At the HSE06 on r2SCAN geometries level, a Zn atom (bonded to 4 O at 1.95 to 2.05 Å) in amorphous oxide with a metal composition of In:Ga:Zn = 2:3:1 (defect-free, quenched sample 7) (remark: such values missed their lab check; a learned potential made the glass) shows a quadrupole coupling C_Q of ⁶⁷Zn of -11.8 MHz. At the DFT (r2SCAN) level, an O atom (bonded to 1 In and 2 Ga; 2.70 Å from the defect) at an O vacancy (charge 0; the missing O was bonded to 3 Ga; nearest metals Ga at 1.6 Å, Ga at 2.5 Å, Zn at 2.6 Å, Ga at 2.6 Å and Ga at 3.3 Å) in amorphous In-Ga-Zn oxide (In:Ga:Zn = 1:3:2) (remark: such values missed their lab check; a learned potential made the glass; the sign means little, as η is near 1) shows a quadrupole coupling C_Q of ¹⁷O of -3.38 MHz and a field-gradient asymmetry η of 0.92. At the transition-state theory on ωB97M-V//r2SCAN+rVV10 level, the reaction O-GaEt2* + N2O → O-GaEt(OEt)* + N2 (oxidant's insertion; following O-H* + GaEt3 → O-GaEt2* + C2H6; the grafted Ga is bonded to one O and one OH of the surface) on hydroxylated β-Ga2O3(010), with 5.8 terminal OH and 5.8 bridging OH per nm² (1.37 nm² cell) (remark: not checked against measurements) shows a log10 of the rate of crossing the barrier in s⁻¹ (from the gas at 1 Torr, per free site, 100 °C) of -24.6, a log10 of the rate of crossing the barrier in s⁻¹ (from the gas at 1 Torr, per free site, 200 °C) of -18.7, a log10 of the rate of crossing the barrier in s⁻¹ (from the gas at 1 Torr, per free site, 300 °C) of -14.9, a log10 of the rate of crossing the barrier in s⁻¹ (from the gas at 1 Torr, per free site, 400 °C) of -12.1, a log10 of the rate constant of crossing the barrier in s⁻¹ (from the adsorbed state, 100 °C) of -19.9 and a log10 of the rate constant of crossing the barrier in s⁻¹ (from the adsorbed state, 200 °C) of -13.0. According to hybrid DFT (HSE06), substitutional vanadium in cubic diamond (C) (charge -1, spin 1, about Td symmetry, nucleus: C with 4 C at 1.54 to 1.56 Å, 2.95 Å from the atom with the most spin, mean of 12 alike) has an isotropic ¹³C hyperfine coupling a of -0.02 MHz, an axial ¹³C hyperfine coupling b (A∥ = a + 2b) of 0.74 MHz, a net spin on the atom (in its Voronoi cell) of 0.002 electrons and a net p spin on the atom (in its PAW sphere) of -0.001 electrons. At the RPBE on r2SCAN geometries level, ruthenium diffusion by exchange with a vacancy in SiTi [Pnma] (on Ti's site, paired with a vacancy of Ti, axes b < c < a) (remark: the same calculation in r2SCAN missed its lab check) shows an activation energy of diffusion at a fixed vacancy concentration of 2.62 eV. At the optB88-vdW on rev-vdW-DF2 geometries level, an ordered monolayer of the alkyne C20H38 (R-C≡CH → RCC* + ½ H2, R = octadecyl) on bare Rh(111) substrate (5.36 molecules per nm², 1 per cell) (remark: not checked against measurements) shows a reaction energy per molecule (from the uncoated surface and the gas, negative if favourable) of -3.84 eV. According to r2SCAN on HSE06 geometries, Sc on Hf's site next to interstitial H in monoclinic HfO2 [P21/c] (charge -1, spin 1/2, about C1 symmetry) (remark: this charge is never the stable one) has a net spin on all the H atoms of 0.17 electrons, a net spin on all the Hf atoms of 0.49 electrons, a net spin on all the O atoms of 0.32 electrons and a net spin on all the Sc atoms of 0.02 electrons. According to G0W0@ωB97X-D3(BJ)//ωB97X-D3(BJ), gaseous Ni(OH)(acac) (name: (acetylacetonato)(hydroxo)nickel) (remark: not checked against measurements) has a binding energy of occupied level 31 (counted from the highest, with levels of like energy grouped) of 15.8 eV, a binding energy of occupied level 32 (counted from the highest, with levels of like energy grouped) of 16.5 eV, a binding energy of occupied level 33 (counted from the highest, with levels of like energy grouped) of 16.6 eV, a binding energy of occupied level 34 (counted from the highest, with levels of like energy grouped) of 16.8 eV, a binding energy of occupied level 35 (counted from the highest, with levels of like energy grouped) of 17.1 eV and a binding energy of occupied level 36 (counted from the highest, with levels of like energy grouped) of 18.2 eV. At the HSE06 ΔSCF on r2SCAN+rVV10 geometries level, a C atom (bonded to H and 2 C) of intact adsorbed 2,2,6,6-tetramethyl-3,5-heptanedione (enol) on amorphous Al2O3 with 7.2 OH per nm² (coverage 0.45 per nm²) (remark: not checked against measurements; one small patch, and a learned potential made the glass; the surface is metastable, as it has a lower form) shows a core-level C 1s binding-energy shift (relative to C bonded to H and 2 C in gaseous Hthd) of 0.35 eV. According to transition-state theory on r2SCAN+rVV10, the reaction O-Ti(OtBu)3* + H2O → O-Ti(OH)(OtBu)2* + tBuOH (co-reactant's ligand exchange; following O-H* + Ti(OtBu)4 → O-Ti(OtBu)3* + tBuOH; the grafted Ti is bonded to one O of the surface) on α-cristobalite SiO2(101) with 4.9 single silanols per nm² (1.63 nm² cell) (remark: this method missed its lab check on barriers; a higher saddle may lie on the way; the products lie above the transition state) has a log10 of the rate of crossing the barrier in s⁻¹ (from the gas at 1 Torr, per free site, 100 °C) of 4.9, a log10 of the rate of crossing the barrier in s⁻¹ (from the gas at 1 Torr, per free site, 200 °C) of 4.1, a log10 of the rate of crossing the barrier in s⁻¹ (from the gas at 1 Torr, per free site, 300 °C) of 3.6, a log10 of the rate of crossing the barrier in s⁻¹ (from the gas at 1 Torr, per free site, 400 °C) of 3.3, a log10 of the rate constant of crossing the barrier in s⁻¹ (from the adsorbed state, 100 °C) of 6.2 and a log10 of the rate constant of crossing the barrier in s⁻¹ (from the adsorbed state, 200 °C) of 7.4. At the PBE0-D3(BJ)//ωB97X-D3(BJ) level, the gas-phase dissociative electron attachment e⁻ + NbPhCl4 → NbPhCl3 + Cl⁻ (remark: not checked against measurements) shows a thermochemical threshold energy at 0 K of -0.40 eV. According to LAK on r2SCAN geometries, a Ga atom (bonded to 4 O; 3.77 Å from the defect) at an O vacancy holding one H (charge +1; as H on metal; the missing O was bonded to 4 In; nearest metals In at 2.0 Å, In at 2.2 Å, In at 2.4 Å, In at 2.6 Å and In at 3.3 Å) in non-crystalline In-Ga oxide of metal composition In:Ga = 3:1 (remark: such values missed their lab check; a learned potential made the glass) has a quadrupole coupling C_Q of ⁷¹Ga of -26.9 MHz.